Computed values

NbRh (P4/mmm), at the r2SCAN equilibrium geometry by r²SCAN + Boltzmann transport with a constant relaxation time (remark: this method missed its lab check on Hall coefficients for a constant mean free path; the lattice has imaginary phonons at 295 K in one or more functionals) → 295 K ordinary Hall coeff. (low field, B along a, − for electrons, + for holes) 1.42 ×10⁻¹⁰ m³/C, low-field ordinary Hall coefficient RH at 295 K for B ∥ c 0.995 ×10⁻¹⁰ m³/C, direction-averaged ordinary low-field Hall coefficient RH at 295 K (negative for electrons) 1.28 ×10⁻¹⁰ m³/C
a free-standing (100) film of 4 cation layers cut from anatase (I41/amd) TiO2, bare by LDA on r²SCAN+rVV10 geometries (remark: not checked against measurements; these methods wrongly put other TiO2 phases below rutile) → formation energy from the bulk rutile polymorph (P42/mnm) 430.3 meV per cation, ΔE_bulk of the parent crystal vs. rutile (P42/mnm) -35.8 meV per cation
SiO₂(101) (α-cristobalite, single SiOH: 4.9 nm⁻²), N atom (in a molecule with no bond to the surface; bonded to H and 2 C; donating an H bond to O) of intact adsorbed imidazole, θ = 0.61 nm⁻² by PBEsol ΔSCF on r²SCAN+rVV10 geometries (remark: its lab check passed, but had no case like this) → N 1s core-electron binding energy (CEBE) from the adsorbate-free substrate's vacuum level on a scale anchored to one measured line 406.26 eV
two-atom system of uncharged Ni and Pb in free space, lowest state found, V(r)/(Z_1Z_2e²/4πε_0r) by scalar-relativistic r²SCAN (remark: not checked against measurements; lacks spin-orbit coupling, which matters here) → Coulomb screening function at an internuclear distance of 1 Å 0.00580, Coulomb screening function at an internuclear distance of 1.1 Å 0.00403, Coulomb screening function at an internuclear distance of 1.2 Å 0.00277, Coulomb screening function at an internuclear distance of 1.3 Å 0.00189, Coulomb screening function at an internuclear distance of 1.4 Å 0.00128, Coulomb screening function at an internuclear distance of 1.5 Å 0.000842
the gas-phase dissociation PCl2(OiPr) → PCl(OiPr) + Cl by PBE0-D3(BJ)//ωB97X-D3(BJ) (remark: not checked against measurements) → bond cleavage energy at 0 K 3.54 eV
missing oxygen atom in amorphous In-Zn oxide with an In-to-Zn atomic ratio of 1:5, electron chemical potential at the CBM, ½O₂ as the reservoir by HSE06 (relaxed in HSE06) (remark: a learned potential made the glass; not checked against measurements) → standard deviation across samples of the minimum formation energy over all sites, charge +2 0.24 eV, standard deviation across samples of the minimum formation energy over all sites, charge 0 0.23 eV
6.25 cat.% Y-doped monoclinic (P21/c) ZrO₂ with charge-compensating vacancies on 1.56% of the oxygen sites and the dopants filling consecutive cation planes perpendicular to the c axis of the polar phase, Zr₃₀Y₂O₆₃ periodic cell, no epitaxial constraint, relaxed lattice by r²SCAN+rVV10 → Y effective coordination number 5.9, mean bond length at Y sites 2.214 angstrom, Zr effective coordination number 6.7, mean bond length at Zr sites 2.143 angstrom, O effective coordination number 3.4, mean bond length at O sites 2.147 angstrom
electron-impact dissociative attachment of RuF₂Cl gas forming RuF₂ and Cl⁻ by r²SCAN-D4//ωB97X-D3(BJ) (remark: not checked against measurements) → 0 K thermochemical threshold energy -0.81 eV